Crystal & Symmetry & Theory & Calculated minimum direct band gap [eV] \\
\hline
Li$_{4}$CoFeS$_{4}$ & P3m1, trigonal & DFT-r2SCAN & 0.32 \\